Calculated properties

Compound; Space group; System; Method; Remark; Result
zinc-blende SiGe; F-43m; C on Si's site next to interstitial F, an ordered alloy; DFT-HSE06; "C_Si–F_i(+1) can rearrange into a lower defect; C_Si(0) can rearrange into a lower defect; F_i(+1) can rearrange into a lower defect; F_i can rearrange into a lower defect"; binding energy (isolated defects minus complex) for C(Si)^{0} + F(i)^{+1} ⇌ (C(Si)–F(i))^{+1} 0.34 eV
monoclinic Ba2Y2O5 (barium yttrium oxide); C2/m; self-trapped electron polaron; DFT-r2SCAN; no self-trapped carrier was found; self-trapping energy 0.00 eV
cubic Y2O3; Ia-3; Ge on Y's site, site 8a at 0 0 0; r2SCAN with HSE06 band edges; -; (+1/−1) transition level above the valence band 3.61 eV
trigonal EuAl2Ge2 (europium aluminum germanide); P-3m1; (0001) surface plane, Al termination above Ge; DFT-r2SCAN; -; shift of the outer Al atoms toward the vacuum, relative to the slab midplane -0.18 Å
monoclinic Cu2Al2TeSe3; C2; (110) surface plane, Cu termination above Se, from the bulk band edges; DFT-r2SCAN; -; E_vac − E_CBM 3.8 eV
monoclinic BiN2F3; P21/m; (001) surface plane, N termination above N and 2 F, from the bulk band edges; DFT-HSE06; -; ionization energy 8.9 eV
monoclinic NiPt3Si4 (nickel platinum silicide); P21/m; P in dilute solid solution; DFT-r2SCAN; "it replaces Si; with a chemical potential of -0.37 eV for the replaced atom"; dissolution energy from the elemental solute 0.16 eV
trirutile ferrous tantalate; -; (001) surface plane, a half layer of FeO2 termination above Ta; r2SCAN+U; -; sphere-integrated magnetic moment of the topmost iron atoms 3.20 μB
rock-salt potassium fluoride; -; point defect V(F)^{0}, neutral charge state, unpaired electrons: 1; DFT-HSE06; not checked against measurements; E_f relative to half a free F2 molecule 6.49 eV
beta-lithium metatitanate; C2/c; (101) surface plane, Li2TiO3 termination above Li2TiO3, from the bulk band edges; DFT-HSE06; -; ionization energy 7.1 eV
YAl7N8; Cm; Al vacancy, site 4b at 0.35 0.25 0.18; r2SCAN with HSE06 band edges; further charges may be stable; spectral width of the emission at T = 300 K (h⁺ capture, initial q = -2) 0.62 eV
GeO; Pca21; (120) surface, ending in Ge over O; r2SCAN+rVV10; -; shift of the outer Ge atoms toward the vacuum, relative to the slab midplane 0.02 Å
tetragonal Mg-Ru-Ga compound MgRu2Ga2; P4/mbm; (100) surface plane, Mg termination above Ga and, on the other side, Ga termination above Ru; DFT-r2SCAN; -; "γ_avg 1.60 J/m²; isotropic part of the mean tensile surface stress 2.1 N/m"
Ba2Si; Pnma; (001) surface, ending in Ba over Si, from the bulk band edges; DFT-r2SCAN; -; E_vac − E_CBM 1.7 eV
β-K2SO4-type dirubidium tetrachlorocobaltate; -; (001) surface plane, Rb termination above 2 Cl, pattern: 1 of 2 that end so, from the bulk band edges; DFT-HSE06; -; E_vac − E_CBM 2.1 eV
cubic niobium(II) oxide; Pm-3m; (111) surface plane, a half layer of O termination above Nb; DFT-r2SCAN; -; tensile surface stress τ averaged over in-plane directions -1.0 N/m